Computed values

formula & system & functional & remark & result \\
\hline
an As vacancy near the interface of Al2O3 on Ga-terminated GaAs(001) & 1.7 Å into the GaAs from interface 1, the upper cation-terminated (001) face of GaAs against Al2O3, at a site bonded to 4 Ga & r2SCAN & one site in one model; a metastable level in HSE06; the defect moves or rebonds away from this site; includes a wider rearrangement of the stack; a lower state of another sort isn't counted; not converged with the cell's size; the same calculation in HSE06 missed its lab check & transition level above valence band of GaAs (+1/0) 0.64 eV \\
As vacancy near the HfO2/Ga-terminated GaAs(001) interface & GaAs side of interface 1 (upper cation-terminated (001) face, against HfO2), 1.8 Å deep, coordinated by 4 Ga & TASK & one site in one model; one charge is only metastable; includes a wider rearrangement of the stack; not converged with the cell's size; the same calculation in HSE06 missed its lab check & transition level above valence band of GaAs (-1/-2) 1.81 eV \\